Computed values

## tetragonal intermetallic Nb6IrCo in I4/mmm
PBEsol results
mean atomic volume: 16.2 A^3/atom

## rhombohedral intermetallic Sr2PtNi3 in R-3m
PBEsol results
lowest zone-center optical phonon frequency (negative if imaginary): 88.63 cm^-1

## MgIr2O6 in Cmmm
PBEsol results
ΔE_f: -1.27 eV per atom

## PbCuAsS4 in C2
BEEF-vdW results
remark: doubtful: it includes the strain energy of another functional's geometry
E − E(I-4 order, 100% unlike pairs): 19.05 meV per atom

## SnGeSeTe in R3m
r2SCAN+rVV10 results
lattice parameter a: 4.189 Å
c lattice constant: 43.07 Å
density: 6.057 g/cc
average nearest-neighbor distance: 2.838 Å
min. Te–1NN distance: 2.836 Å
d_max from Te to its first coordination shell: 3.328 Å

## tetragonal titanium tungsten germanide (TiW2Ge2) in P4/mbm
r2SCAN results
mean atomic volume: 15.5 A^3/atom

## monoclinic hafnium zirconium palladium germanide (Hf3ZrPd4Ge4) in Pm, (001) in-plane biaxial strain of -1%
PBE0 results
mean atomic volume: 16.6 A^3/atom

## trigonal Ga3 S1 Se2 in P3m1, (0001) in-plane biaxial strain of -1.5%
rev-vdW-DF2 results
CBM effective mass: 0.16 mₑ

## orthorhombic zirconium platinum nickel silicide (Zr2PtNiSi4) in Cmc21, Cmc21 ordering, 100% unlike pairs
LDA results
remark: doubtful: it includes the strain energy of another functional's geometry
ΔE_f: -0.57 eV per atom

## tetragonal molybdenum cobalt silicide (MoCoSi) in P4/nmm
PBEsol results
remark: without LO-TO splitting
highest-frequency Γ mode without LO–TO splitting: 447 cm^-1

## orthorhombic tantalum molybdenum oxide (Ta2MoO8) in Cmm2, +2.25% [010]/[001] shear strain
PET-OMat-S (machine-learned potential) results
shear stress: 1.156 GPa

## monoclinic titanium(IV) sulfide in C2/m
GFN1-xTB (tight binding) results
Debye temperature Θ_D from the average sound velocity: 370.3 K
experiment: TiS2 (P-3m1): Debye temperature 234 K (powder, calorimetric, from T^3 term, counting one atom per formula unit, low-temperature heat capacity)

## rhombohedral calcium palladium oxide (CaPd4O8) in R-3m
PBEsol results
DOS within ~0.4 eV of E_F: 0.763 states/eV per atom

## monoclinic S4 Te2 Ti3 in C2/m
SevenNet-l3i5 (machine-learned potential) results
remark: doubtful: it includes the strain energy of another functional's geometry
ΔE_f: -1.10 eV per atom

## trigonal Mg1 S7 Se1 Zn7 in P3m1
r2SCAN results
density: 4.019 g/cc
average nearest-neighbor distance: 2.349 Å
lattice parameter a: 3.848 Å
c lattice constant: 25.30 Å
mean distance d_avg of the 4 nearest atoms from the Mg site: 2.463 Å

## C42H24N16Se2 in P-1
r2SCAN+D3(BJ) results
mean atomic volume: 11.3 A^3/atom